First-principles data

At the r2SCAN level, Ag5Cu2 (I4/mmm) shows an abs. cross section per particle volume (small sphere in water, 400–700 nm) of 40 μm²/μm³ and an abs. cross section per particle volume (small sphere in water, 700–1350 nm) of 0.60 μm²/μm³.

According to r2SCAN, In4IrS (Imma) has an abs. cross section per particle volume (small sphere in water, 400–700 nm) of 14 μm²/μm³ and an abs. cross section per particle volume (small sphere in water, 700–1350 nm) of 7.1 μm²/μm³.

At the r2SCAN level, AuMo2Hf3 (P4/mmm) shows an abs. cross section per particle volume (small sphere in water, 400–700 nm) of 14 μm²/μm³ and an abs. cross section per particle volume (small sphere in water, 700–1350 nm) of 4.9 μm²/μm³.

According to r2SCAN, PdRhLa2P2O2 (P-4m2) has an abs. cross section per particle volume (small sphere in water, 400–700 nm) of 14 μm²/μm³ and an abs. cross section per particle volume (small sphere in water, 700–1350 nm) of 14 μm²/μm³.